According to LDA, a neutral Al vacancy (site 3 of 3) in Ba2GaAl4Si3 [P-4m2] (40-atom cell) has a density of states within about 0.4 eV of the Fermi energy of 0.312 states/eV per atom. According to HSE06, CuSc₂Si₃ [Fmmm, No. 69] has a density of states within about 0.4 eV of the Fermi energy of 0.258 states/eV per atom. According to r2SCAN, a neutral H interstitial in Mn2FeGa [P4/mmm] (32-atom cell) (remark: doubtful: it relaxed to a cell whose proportions differ from the given one's by over 8%) has a density of states within about 0.4 eV of the Fermi energy of 0.594 states/eV per atom, a spin polarization near the Fermi level of -55.72 %, a total spin magnetic moment of the cell of 73.15 μB and a maximum site-projected spin moment of 3.468 μB. At the HSEsol level, Ni substituting for Pt in RhPtAg [P4/nmm] (12.5% Ni) shows a density of states within about 0.4 eV of the Fermi energy of 0.565 states/eV per atom. At the HSE06 level, a Pt dopant on an Au site in AuSr₂Zn₅ [P2₁/m, No. 11] (1 out of 4) shows a density of states within about 0.4 eV of the Fermi energy of 0.422 states/eV per atom. At the r2SCAN+SOC level, Ba₄PPt [C2/c, No. 15] shows a density of states within about 0.4 eV of the Fermi energy of 0.788 states/eV per atom. At the vdW-DF-C09 level, a neutral Ta vacancy (15-fold site) in Ta4Ga2N [Pbam] (28-atom cell) shows a density of states within about 0.4 eV of the Fermi energy of 0.453 states/eV per atom. At the HSE12 level, a neutral missing Si atom (site 4 of 9) in ordered Sn₀.₂₅Si₀.₇₅ [P3m1, No. 156] (supercell of 36 atoms) shows a density of states within about 0.4 eV of the Fermi energy of 0.170 states/eV per atom. According to PBEsol, Al substituting for Ge in SrRu2Ge2 [I4/mmm] (1 in 10) has a density of states within about 0.4 eV of the Fermi energy of 0.542 states/eV per atom. At the BEEF-vdW level, ErS [Fm3̄m, No. 225] (remark: not the ground state) shows a density of states within about 0.4 eV of the Fermi energy of 2.410 states/eV per atom, a spin polarization near the Fermi level of -92.18 % and a maximum site-projected spin moment of 2.229 μB. According to HSE06, a Cu dopant on a Ge site (5-fold site) in Ca₂Ge₃InIr₄ [C222, No. 21] (1 out of 9) (remark: doubtful: the cells may differ in a second way, such as a distortion that only some of them made, so their differences needn't come from the stated change) has a density of states within about 0.4 eV of the Fermi energy of 0.298 states/eV per atom. According to N12, a neutral vanadium antisite on the Cu site in Au₆CuV [Pmmm, No. 47] (supercell of 32 atoms) has a density of states within about 0.4 eV of the Fermi energy of 0.849 states/eV per atom, a spin polarization near the Fermi level of 8.87 %, a total spin magnetic moment of the cell of 3.248 μB and a maximum site-projected spin moment of 2.367 μB. At the r2SCAN+D3(BJ)+SOC level, Si substituting for C (site 1 of 2) in Hf4C3O [Cmmm] (1 in 12) shows a density of states within about 0.4 eV of the Fermi energy of 0.222 states/eV per atom. According to PBEsol, a Co dopant on an Ir site in FeGaHfIr [F4̄3m, No. 216] (1 out of 8) has a density of states within about 0.4 eV of the Fermi energy of 0.310 states/eV per atom. At the HSE06 level, an In dopant on a Hg site in Hg₃Th [P6₃/mmc, No. 194] (1 out of 18) shows a density of states within about 0.4 eV of the Fermi energy of 0.441 states/eV per atom. According to HSE06, a neutral Ga antisite on the Mg site in Ga₃LaMg₄ [P4/mmm, No. 123] (supercell of 32 atoms) has a density of states within about 0.4 eV of the Fermi energy of 0.262 states/eV per atom.